| Formula | Space group | Functional | Net magnetic moment [μB per atom] |
|---|---|---|---|
| LiNbO3-type MgTiO3 | R3c, no. 161 | DFT-r2SCAN | 0.00 |
| In2W3O12 | P213, no. 198 | DFT-r2SCAN | 0.00 |
| GaNb3O6 | P63/mcm, no. 193 | DFT-r2SCAN | 0.00 |
| Cu2MgSiSe3S | Cm, no. 8 | DFT-r2SCAN | 0.00 |
| Nb2RuIrAu2 | P2/m | DFT-PBEsol | 0.00 |
| AlZr3Ge2Te3 | Pmmn, no. 59 | r2SCAN+rVV10 | 0.00 |
| Cu2Cd5 | Ibam, no. 72 | DFT-r2SCAN | 0.00 |
| Hf2Zn2GeSi | Pmn21 | DFT-r2SCAN | 0.00 |